Ti6CO2N3 in C2/m / DFT (r2SCAN) / elastic modulus c46 22.3 GPa